crystal & symmetry & case & theory & remark & result \\
\hline
BAl3P2As2 & P3m1 & - & DFT-LDA & - & m_h* (harmonic average over directions) 0.291 m0 \\
PtSe2 & - & sheet & r2SCAN meta-GGA & doubtful & m_h* (harmonic average over directions) 8.200 m0 \\
Ca2LaNaO12Ti4 & P-42m, No. 111 & +1.6% biaxial strain in the (100) plane, other dimensions held & DFT (PBE) & - & m_h* (harmonic average over directions) 1.861 m0; E_strain 7.584 meV atom⁻¹; average in-plane stress (σ_xx + σ_yy)/2 (tensile > 0) 6.258 GPa \\
CsSrI3 & Cm & - & rSCAN & doubtful & m_h* (harmonic average over directions) 1.412 m0 \\
HfO4Sn & P21/m, No. 11 & - & r2SCAN+rVV10 & - & m_h* (harmonic average over directions) 1.971 m0 \\
monoclinic lithium metaborate & - & at 2 GPa & DFT (PBEsol) & doubtful & m_h* (harmonic average over directions) 2.065 m0 \\
GeN2OSi & Cc, No. 9 & +2% uniaxial strain along [100], other dimensions held & DFT (PBE) & doubtful & m_h* (harmonic average over directions) 3.485 m0 \\
MgGaScO4 & Imma & - & DFT-LDA & doubtful & m_h* (harmonic average over directions) 1.087 m0 \\